First-principles data

In14 Ir7 Zr9 [Fm-3m] by r²SCAN -> ΔE<sub>f</sub> -0.62 eV per atom
MnPd6Pt5 [Cmmm] by r²SCAN -> ΔE<sub>f</sub> -0.17 eV per atom